Calculated properties

Compound & System & Theory & Remark & Surface reaction energy ΔE, each adsorbate in its own cell [eV] \\
\hline
reaction Ru(MeCp)* + H* → Ru* + MeCpH* on Ru(0001) & MeCpH: 1-methylcyclopentadiene & RPBE//rev-vdW-DF2 & this method puts whole depositions too far uphill & 1.32 \\
H-transfer step from adsorbed CH3NH to the Mo(111) surface, CH3NH* → CH3N* + H* & - & optB88-vdW//rev-vdW-DF2 & not checked against measurements & -0.25 \\